VLi2RbS4 (Ama2) | r2SCAN+rVV10 | average QTAIM charge of Rb 0.87 e | average QTAIM charge of Li 0.88 e | average QTAIM charge of V 1.59 e | average QTAIM charge of S -1.05 e
NiMgCl4 (Imma) | r2SCAN+U | atomic volume 21.6 Å3/atom
SnBa2OF6 (Cc), 119Sn Mössbauer resonance | DFT (r2SCAN) | isomeric shift of Sn referred to CaSnO3 or SnO2 -0.02 mm/s | nuclear quadrupole splitting of Sn 1.76 mm/s | zz component of the Sn electric-field-gradient tensor in its principal axis system -21.1 ×10²¹ V/m² | asymmetry parameter η of the Sn EFG tensor 0.12
KNa4SnSb3 (P21/c) | r2SCAN+rVV10 | zz component of the K electric-field-gradient tensor in its principal axis system 1.30 ×10²¹ V/m² | asymmetry parameter η of the K EFG tensor 0.23 | absolute value of eQV_zz/h at the potassium nucleus 1.89 MHz | max. NQR freq. (K) 0.953 MHz | zz component of the Sn electric-field-gradient tensor in its principal axis system -5.43 ×10²¹ V/m² | asymmetry parameter η of the Sn EFG tensor 0.87